Computed values

crystal  space group  case  functional  remark  E_vac − E_VBM [eV]
ordered Sc₀.₈Ga₀.₂N(010) surface  Immm  4.5 Å thick  DFT-HSE06  -  4.24
HgPbO₃(112̄0) surface  R3̄  8.7 Å thick  DFT (LDA)  -  6.75
Al₂NP(112̄0) surface  R3m  3.5 Å thick  LAK  -  6.15
CaS₂C₂O₆F₆  R3̄  free-standing 2D crystal, 2 layers thick  optB86b-vdW  -  8.14
ordered WS₀.₅Te₁.₅  Pm  free-standing 2D crystal, 1 layer thick  DFT (LDA)  doubtful  4.91
ZrS₂I₂  P1̄  free-standing 2D crystal, 2 layers thick  rVV10  -  6.03
RbCrVCl6  -  (11-20) film, about 9 Å thick  DFT-HSE06  -  5.63
InSbTe₃  Pnma  free-standing 2D crystal, 4 layers thick  BEEF-vdW  -  5.13